Computed values

Compound  Symmetry  System  Method  Remark  Result
the aqueous conversion of [Ge(C4H5O5)(OH)3] (tetrahedral, singlet, ligand bound by 1 alcohol O, protonated at carboxyl O ×2) to [Ge(C4H4O5)(OH)2(H2O)] (trigonal bipyramidal, singlet, ligand bound by 1 alcohol O and 1 carboxyl O, protonated at carboxyl O)  -  balanced by liquid water; ligand, in any protonation state: L-malate  LC-ωPBE-D3(BJ)/SMD//B3LYP-D4 with no outer waters  not checked against measurements  standard Gibbs energy change at 25 °C -9.7 kJ/mol
(101) surface of α-cristobalite SiO2 with 4.9 Q³ silanols per nm²  -  reaction O-Zr(NMe2)3* + H2 → O-ZrH(NMe2)2* + HNMe2 (co-reactant's ligand exchange; following O-H* + Zr(NMe2)4 → O-Zr(NMe2)3* + HNMe2; the grafted Zr is bonded to one O and one OH of the surface), calculated in a cell of 1.63 square nanometers  transition-state theory on r2SCAN+rVV10  this method missed its lab check on barriers; the products lie above the transition state; the starting surface has a lower form  log10 of the rate of crossing the barrier in s⁻¹ (from the gas at 1 Torr, per free site, 100 °C) -7.0; log10 of the rate of crossing the barrier in s⁻¹ (from the gas at 1 Torr, per free site, 200 °C) -4.7; log10 of the rate of crossing the barrier in s⁻¹ (from the gas at 1 Torr, per free site, 300 °C) -3.2; log10 of the rate of crossing the barrier in s⁻¹ (from the gas at 1 Torr, per free site, 400 °C) -2.1
beta-Ga2O3  C2/m  Be on Ga's site next to Cl on O's site, in its lowest form at each charge  r²SCAN  the supercell may bias an open shell's anisotropy; not checked against measurements  slope of the formation energy with tensile biaxial strain in the (001) plane (charge +1, Fermi level at the valence band top) 4 meV/%; slope of the formation energy with tensile strain under uniaxial stress along [100] (charge +1, Fermi level at the valence band top) 0 meV/%
pristine anatase TiO2(101)  -  surface Ti atom (bonded to 5 O, and to F of the adsorbate; 0.8 Å below the adsorbate-free surface's top heavy atom) beside reacted SiF4 (split into F3Si (on O and Ti) and F (on Ti)), areal coverage of 0.86 per square nanometer  r2SCAN ΔSCF on r2SCAN+rVV10 geometries  its lab check passed, but had no case like this; its calibration, in a metal, may not carry over; other products may be lower; less sure for a transition metal in a compound  core-level Ti 2p3/2 binding energy (from the vacuum level of the adsorbate-free surface, calibrated to one measured line) 463.32 eV
shorted metal/Al0.67Sc0.33N/metal structure ((0001)-oriented wurtzite film, Ru(0001) electrodes)  -  8 cation planes thick, ordered alloy with zigzag chains of the rarer cation, hcp Ru strained to fit the film, abrupt single-domain model, with 1/3 N removed for each outermost cation at its top interface, polarized away from the top interface, at the interface that the polarization points away from  r2SCAN+rVV10  not checked against measurements  areal density of contacts from the film's N to the electrode's Ru 12.1 per nm²; shortest length of contacts from the film's N to the electrode's Ru 2.17 Å; mean length of contacts from the film's N to the electrode's Ru 2.31 Å; areal density of contacts from the film's Al to the electrode's Ru 16.9 per nm²; shortest length of contacts from the film's Al to the electrode's Ru 2.51 Å; mean length of contacts from the film's Al to the electrode's Ru 2.69 Å
otherwise Cl-covered Si(001)-2×1  -  reaction C2H2(g) → C2H2* (addition to dangling bonds; one C atom bonds to each site) at the two atoms of one dimer (bare Si and bare Si), 2.36 nm² cell  HSE06-D3(BJ)//r2SCAN+rVV10  not checked against measurements  adsorption energy before reaction (negative if bound) -0.84 eV; reaction energy (from the separated reactants to the product) -3.37 eV
rhombohedral BaTiO3  -  substitutional molybdenum on the barium site  HSE06  less sure for a partly filled d or f shell; the host's gap is unsure  transition level above valence band (+4/+3) 1.97 eV; transition level below conduction band (+4/+3) 2.19 eV
TS-4 in the aqueous H3PO4 etching of SiO2, modelled as Si-O bond cleavage in the SiF3-OSiH3 cluster  -  2 further explicit waters, etchant at 1 mol/L, associative path; at this point: H transfer  ωB97M-V/SMD//B3LYP-D4  -  Si-O Wiberg bond order (bond to the leaving group) 0.36; intrinsic atomic orbital charge on the central Si 1.96 e; intrinsic atomic orbital charge on the leaving O -0.80 e
inward diffusion of F at the Si/Ti-terminated TiSi(210) surface  -  axes b < c < a, 1.0 F atoms/nm², from its most stable site up to 2.15 Å deep to that 2.15 to 4.3 Å deep  r2SCAN+rVV10 on rescaled rev-vdW-DF2 geometries  not checked against measurements; a host atom moved far off its site; the saddle leads to a state with a displaced host atom  overall barrier (without zero-point energy) 1.15 eV
gas-phase oxidative addition Ir(acac)(cod) + CH4 → IrH(acac)(CH3)(cod)  -  acac: acetylacetonate, cod: 1,5-cyclooctadiene  ωB97X-D3(BJ)  a species has a lower, rearranged form  Hirshfeld charge on the Ir in the product 0.28 e
single Hf atom on freestanding GaSe monolayer with one Se vacancy in the top Se layer  -  adatom arriving from the upper side, at its relaxed position, 63-atom periodic layer  HSE06+rVV10 on r2SCAN+rVV10 geometries  -  highest filled level relative to the vacuum (on the atom's side) -5.37 eV; lowest empty level relative to the vacuum (on the atom's side) -3.68 eV
non-crystalline In–Ga–Zn oxide with [In]:[Ga]:[Zn] = 1:3:6  -  O atom (neighbours Ga at 1.87 Å (which has 4 O), Ga at 1.94 Å (4 O), Zn at 2.02 Å (4 O), In at 2.28 Å (6 O)), pristine structure from quench run 6, 1 eV line broadening, absolute energy scale set by the measured peak of ZnO  LAK with a full core hole on r2SCAN geometries  such values missed their lab check; a learned potential made the glass  onset of the O K-edge absorption (where the cross-section reaches 0.25 Mb) 532.80 eV; centroid of the O K-edge absorption (over 528 to 548 eV) 538.75 eV; peak energy of the O K-edge absorption (1st of 2 peaks) 534.4 eV; peak energy of the O K-edge absorption (2nd of 2 peaks) 538.0 eV
m-ZrO2  -  substitutional titanium on the zirconium site, charge -1, spin 1/2, about C1 symmetry, nucleus: O with 3 Zr at 2.13 to 2.23 Å and 1 Ti at 2.18 Å, 2.18 Å from the atom with the most spin  DD-PBE0 on HSE06 geometries  the sign means little, as η is near 1  quadrupole coupling eQVzz/h of ¹⁷O -0.65 MHz
Si dangling bond (backed by two Si and one O) with added O near the interface of HfO2/SiO2 on Si(001)  -  0.6 Å deep in Si, interface 1, top SiO2/Si(001) interface  HISS  one site in one model; one charge is only metastable; a lower structure may be missing; the passivant also bonds to other atoms; the same calculation in HSE06 missed its lab check  transition level above valence band of Si (0/-1) -0.07 eV
unfunctionalized (0001) face of hexagonal La2O3  -  surface O atom (bonded to H and 3 La; 0.4 Å above the adsorbate-free surface's top heavy atom) beside reacted acetylacetone (enol) (split into C5H7O2 (on La) and H (on O)), areal coverage of 0.83 per square nanometer  HSE06 ΔSCF on r2SCAN+rVV10 geometries  its lab check passed, but had no case like this; the substrate's O line converged slowly; other products may be lower; a little less sure, as it converged slowly  core-level O 1s binding-energy shift (relative to the substrate's own line) 2.74 eV
non-crystalline SiBCN with 8 atom % H (represented by Si28B24N54C8H10)  -  reaction Si-N + HBr → Si-Br + H-N of one molecule with one Si-N bond, single representative site, d(Si–N) = 1.67 Å, attacked Si coordination: 3 N + 1 C, leaving N coordination: 3 Si, ∠Si–N–Si = 124° and 140° to the breaking bond  r2SCAN+rVV10  this method missed its lab check on reaction energies; the glass is a bond-switching model; other bonds change too; this glass's gap and easiest reactions may be those of defects; the attacked bond doesn't fully break  free energy of reaction (each gas at 1 bar, 25 °C) 5.66 eV; free energy of reaction (each gas at 1 bar, 400 °C) 6.32 eV; free energy of reaction (each gas at 1 bar, 900 °C) 7.17 eV
amorphous In-Ga-Zn oxide (In:Ga:Zn = 1:1:2)  -  O atom (bonded to 2 Ga and 1 Zn; 3.08 Å from the defect) at interstitial H (charge -1; as H on metal; nearest metals Zn at 1.7 Å, Ga at 1.7 Å, Zn at 2.6 Å, Ga at 3.2 Å and In at 3.3 Å)  LAK on r2SCAN geometries  such values missed their lab check; a learned potential made the glass; usually not the lowest form at this charge; includes a lasting rearrangement of the glass  quadrupole coupling C_Q of ¹⁷O 5.20 MHz
H at an interstitial site near the interface between (0001)-oriented 4H-SiC and its Al2O3 overlayer  -  Al2O3/4H-SiC(000-1) C-face interface 2, 2.4 Å into the amorphous Al2O3, neighbours 1 O at q = +1 and 2 Al at q = -1  HISS  one site in one model; one charge is only metastable; the H stays a proton, with its electrons on the stack's own atoms; its depth differs with its charge; the same calculation in HSE06 missed its lab check  transition level above valence band of 4H-SiC (+1/0) 4.33 eV; transition level above valence band of 4H-SiC (0/-1) -0.01 eV
amorphous Al2O3 surface at a coverage of 7.2 F atoms per nm²  -  F atom (bonded to 2 Al of the surface; F-surface Al 1.90 to 1.91 Å) of reacted F2 (split into 2 × F (on Al)), areal coverage of 0.90 per square nanometer  PBEsol ΔSCF on r2SCAN+rVV10 geometries  not checked against measurements; one small patch, and a learned potential made the glass; the surface is metastable, as it has a lower form; other products may be lower  core-level F 1s binding-energy shift (relative to F bonded to F in gaseous F2) -5.22 eV
gaseous MnCp(CO)2(PH3)  -  name: dicarbonyl(cyclopentadienyl)(phosphine)manganese  r2SCAN-D4//ωB97X-D3(BJ)  not checked against measurements; the double hybrid and the other functionals disagree; another form is lower in this method  adiabatic electron affinity (the anion is in loosely held pieces) 0.11 eV
non-crystalline In–Ga–Zn oxide with [In]:[Ga]:[Zn] = 2:1:3  -  Zn atom (bonded to 4 O; 3.77 Å from the defect) at interstitial H (charge +1; as a hydroxyl; nearest metals Zn at 2.3 Å, Ga at 2.5 Å, Ga at 2.6 Å, In at 2.6 Å and In at 2.9 Å)  r²SCAN  such values missed their lab check; a learned potential made the glass  quadrupole coupling C_Q of ⁶⁷Zn 20.9 MHz; field-gradient asymmetry η 0.16
additional gold atom in the amorphous Cu50Zr50 matrix  -  starting positions at the largest voids, after relaxation, mean over sites  r²SCAN  this method missed its lab check; a learned potential made the glass; other atoms move most in some hops; single hops understate the barrier to diffusion  barrier of the easiest single hop 0.94 eV
an O vacancy with added 2 H near the interface of amorphous HfO2 on amorphous SiO2  -  5.5 Å into the amorphous HfO2 from interface 1  r²SCAN  one site in one model; the passivant doesn't stay bonded at the defect; the same calculation in HSE06 missed its lab check  transition level above valence band of amorphous HfO2 (+4/+2) 2.14 eV
zinc-blende CdTe  F-43m  P on Te's site next to a vacancy of Te, in its lowest form at each charge  DD-r2SCAN  not checked against measurements  lowest principal value of the elastic dipole (positive if it expands the crystal) (charge +1, Fermi level at the valence band top) 2.1 eV; middle principal value of the elastic dipole (positive if it expands the crystal) (charge +1, Fermi level at the valence band top) 2.2 eV; highest principal value of the elastic dipole (positive if it expands the crystal) (charge +1, Fermi level at the valence band top) 2.9 eV